DFT results

HSE06 predicts that Cu2ReCl6 (P2_1/c) has a calculated band gap of 2.35 eV.

r²SCAN gives Rb3HoO3 (C2/m) a self-trapped hole level depth of 1.32 eV and a self-trapping energy of the hole polaron of 0.55 eV.

r²SCAN predicts that Hf4N (P-3m1) has a ρ of 13.27 g/cc, a decomposition energy (negative if stable) of 63 meV atom⁻¹, a cohesive energy of 6.83 eV atom⁻¹ and an electronic density of states at the Fermi level N(EF) of 0.82 per eV per atom.

HSE06 gives Gd2MgZrO6 (Ibca) a total magnetic moment per atom of 0.00 Bohr magnetons per atom.

a search for hops corrected in HSE06 (with a learned potential, which alone relaxed some or all structures) gives Ba4Cu3O7 (I-43m) (ion: O, by: vacancy, directions: 3) an Em(V_O) for 3D percolation (HSE06) of 0.46 eV.

r²SCAN predicts that a (001)-oriented Co5Ge surface (C2/m) (slab: large) has an E_ads(F) from r2SCAN of -0.08 eV.

r²SCAN predicts that TbNi2P (Pnma) (remark: 4f moments left out) has a total magnetic moment per atom of 0.00 Bohr magnetons per atom.

HSEsol gives K3La(O2)3 (P2_13) a calculated band gap of 5.27 eV.

r²SCANh gives Heusler Ru2TaGa (Fm-3m) a heat of formation of -0.78 eV atom⁻¹.

r²SCAN+D4 predicts that TaMoSbTe3 (Pmn2_1) has a total magnetic moment per atom of 0.00 Bohr magnetons per atom.

r²SCAN+U, at the ground state's structure gives BaLuHO2 (P3_221) an estimated energy of the trivalent cerium 5d state below the bottom of the conduction band of 0.85 eV.

r²SCAN gives a (001)-oriented Ba5Ge4S3 surface (P2_1/m) an ionization potential (IP) of 3.30 eV.

r²SCAN+rVV10 predicts that Ba3BiO5 (P2_1) has a total magnetic moment per atom of 0.00 Bohr magnetons per atom.

r²SCAN predicts that Zr3Cu2P4 (R-3m) has a bulk elastic modulus of 139 GPa.

HSE06 predicts that Cu2Cd2O5 (P42/m) has a calculated band gap of 0.00 eV.

r²SCAN gives NiCu8Ge3 (P6_3) a bulk elastic modulus of 137 GPa.

r²SCAN+rVV10 predicts that K2AgBi (Cmcm) has a shear modulus of elasticity of 9 GPa and a Young modulus of 24 GPa.

r²SCAN predicts that ScCoSi2 (Cmcm) has a shear modulus of elasticity of 98.6 GPa and a Young modulus of 244 GPa.

r²SCAN predicts that the (011) surface of NbWB (Fmmm) has a γ_surf of 3.29 J m⁻².

r²SCAN predicts that V5O9 (P-1) has a ρ of 4.42 g/cc, a decomposition energy (negative if stable) of 101 meV atom⁻¹ and a cohesive energy of 6.06 eV atom⁻¹.

r²SCAN gives Zr20Pd3Ge9 (P6_3/mcm) a total magnetic moment per atom of 0.00 Bohr magnetons per atom.

LDA gives LaRu3Rh3As4 (P-6m2) a total magnetic moment per atom of 0.00 Bohr magnetons per atom.

DD-r²SCANH predicts that orthorhombic calcium titanium oxide (Pnma) has an excess of the smallest direct bandgap over the fundamental bandgap at the DD-r2SCANH level of 0.00 eV.

r²SCAN predicts that Ti4Co2Ge3 (Amm2) has a total magnetic moment per atom of 0.00 Bohr magnetons per atom.